DFT results

We ran hybrid DFT (HSE06) on AuIF6 in Fm-3m (remark: doubtful: it includes the strain energy of another functional's geometry) and found that its energy relative to the Immm phase is -0.12 meV/atom.
We ran AM05 on TaW7 intermetallic in C2/m (remark: doubtful: it includes the strain energy of another functional's geometry) and found that its energy relative to the Immm phase is -0.18 meV/atom.
We ran DFT (LDA) on AuLi2 intermetallic in Pnma (remark: doubtful: it includes the strain energy of another functional's geometry) and found that its energy relative to the Immm phase is 13.89 meV/atom.
We ran SCAN+rVV10 on Au3Ga intermetallic in R3 (remark: doubtful: it includes the strain energy of another functional's geometry) and found that its energy relative to the Immm phase is 17.44 meV/atom.